Calculated properties

HSE06 on r2SCAN geometries gives an O atom (bonded to 3 Ga; 3.85 Å from the defect) at interstitial H (charge -1; as H on metal; nearest metals Ga at 1.6 Å, Ga at 2.0 Å, Ga at 2.5 Å, Ga at 3.1 Å and Zn at 3.4 Å) in amorphous gallium-zinc oxide (2:1 Ga:Zn) (remark: such values missed their lab check; a learned potential made the glass; usually not the lowest form at this charge) a ¹⁷O QCC (C_Q) of 5.96 MHz.